DFT results

Formula & Case & Method & Remark & Segregation energy from substitutional solution in the TiSi₂ bulk (negative when the solute is bound) [eV] \\
\hline
Mo_Ti substitutional defect at the (131) twin boundary in C54-type TiSi₂ & Ti replaced by the solute 3.2 Å from the plane of the boundary, one solute every 0.73 nm², axes a, b, c in order of increasing length & r2SCAN & not checked against measurements & 0.19 \\